DFT results

compound, symmetry, case, functional, substitution energy [eV]
wurtz-stannite Cu₂HgSe₄Si, -, "Sn_Si, 1 out of 4", r²SCAN, 0.35
monoclinic Be₃Cd₂Se₇Zn₂, "Cm, No. 8", "Te_Se (site 2 of 7), 1 out of 21", SevenNet-0 (machine-learned potential), 0.46